Simulation summary

InGaZnO4 (amorphous, low density, 4.75 g/cm³), O atom (bonded to 1 In, 1 Ga and 1 Zn; 4.00 Å from the defect) at interstitial H (charge +1; as a hydroxyl; nearest metals Zn at 2.3 Å, Zn at 2.4 Å, In at 2.6 Å, Zn at 2.7 Å and Ga at 2.9 Å)
functional: DFT-r2SCAN
remark: not checked against measurements; a learned potential made the glass; without the cell's charged background, about 0.2 eV higher per unit of positive charge; with the core hole its sign may differ
initial-state contribution to the O 1s binding energy shift from the average over O atoms in the defect-free film: -0.02 eV
initial-state O 1s core-level binding energy shift relative to the same atom in the defect-free structure: 0.23 eV